Crystal & Case & Theory & Remark & Si 2p XPS peak position in binding energy (E$_F$ = 0, calibrated to one measured peak) [eV] \\
\hline
Ru(0001)/amorphous SiO$_2$/Ru(0001) with an excess of 1.1 O atoms nm⁻² & Si atom (bonded to 3 O at 1.65 to 1.67 Å and 1 N at 1.65 Å; bonded to the added N; 5.4 Å into the amorphous SiO2 from the electrode's outer plane) at N on O's site (4.4 Å into the amorphous SiO2 from the electrode's outer plane) in a stack & LAK ΔSCF on r2SCAN geometries & atoms' shifts narrowly missed their lab check; one small model of the interface; the oxide's binding energies are probably too high & 101.38 \\